First-principles data

| Compound | Space group | Case | Theory | Remark | Result |
|---|---|---|---|---|---|
| inward migration of hydrogen at the stepped (211) surface of rhodium | - | most weakly bound H of a 9.9 atoms/nm² adlayer (7 per cell), others left on the surface, from its most stable site ≤2.15 Å deep to the most stable one 2.15–4.3 Å deep, no tunneling | RPBE + harmonic transition-state theory on rescaled rev-vdW-DF2 geometries and vibrations | not checked against measurements | common logarithm of the first-order rate constant (s⁻¹) at 200 °C 7.5; common logarithm of the first-order rate constant (s⁻¹) at 300 °C 8.4; common logarithm of the first-order rate constant (s⁻¹) at 400 °C 9.1 |
| cubic In2O3 | - | F–vacancy defect pair (F_O–Va_In), In site surrounded by 6 O atoms averaging 2.19 Å away, m_tot(q = +1) = 1 μB, m_tot(q = 0) = 0 μB | HISS | one charge is never the lowest (negative U); such barriers missed their lab check, and real ones can be far lower | classical electron capture barrier at charge +1 from the configuration coordinate diagram 0.03 eV; Marcus electron-capture barrier, q = +1 0.03 eV |
| palladium silicide (PdSi) | Pnma | substrate-free layer, 0.61 nm thick, parallel to the (001) plane, 8 atomic layers thick, terminated on each side by Si 0.73 Å above the next Pd plane before relaxation, current in the [100] direction at 300 K | PBEsol on rescaled r2SCAN geometries | not checked against measurements | ballistic conductance per unit width 2.83 G₀/nm; area-normalized ballistic conductance 0.359 ×10¹⁵ S/m²; (G_bal/A)/(G_bal/A)_bulk 0.593; fraction of bulk conductivity at the same constant scattering time 0.243 |
| gallium antimonide (GaSb) | F-43m | under (111)[11-2] shear, all other stress components relaxed | r2SCAN | - | ρv² of the slowest elastic wave under 24.5% shear strain 4.6 GPa |
| wurtzite AlN | P63mc | Os on the Al site (Os_Al), charge -1, spin 1, about C3v symmetry, nucleus: Al with 4 N at 1.82 to 1.90 Å, 3.14 Å from the atom with the most spin, mean of 6 alike | DD-PBE0 on HSE06 geometries | - | quadrupole coupling constant CQ(²⁷Al) -5.47 MHz; site spin magnetisation (Voronoi-cell integration) 0.028 electrons |
| dissociation step *CHCCCC → *CHCCC + *C on the (110) facet of RuAl terminated by both Al and Ru | - | - | harmonic transition-state theory on RPBE//rev-vdW-DF2 | - | log10 of the forward rate constant in s⁻¹ at 200 °C 2.7; log10 of the forward rate constant in s⁻¹ at 300 °C 4.6; log10 of the forward rate constant in s⁻¹ at 400 °C 5.9; log10 kb (s⁻¹ per site, unit coverages) at 300 °C 0.5 |
| monoclinic HfO2 | - | Ti–O defect pair (Ti_Hf–O_i), charge +1, spin 1/2, about C1 symmetry, nucleus: O with 2 Hf at 2.05 to 2.07 Å and 1 Ti at 2.08 Å, 3.19 Å from the atom with the most spin | r2SCAN on HSE06 geometries | the sign means little, as η is near 1 | electric quadrupole interaction constant eQV_zz/h of O-17 1.68 MHz |
| cubic SrTiO3 | - | Cd on the Sr site (Cd_Sr) | r2SCAN with HSE06 band edges | - | minimum stable charge state 0.00 e |